Calculated properties

Compound, Symmetry, Case, Functional, Net magnetic moment [μB per atom]
VSn2S5Se, Cm, "sheet, 1 layer", vdW-DF, 0.1
Co8Ti(100) slab, "I4/mmm, #139", t_film = 11.2 Å, DFT (PBEsol), 1.3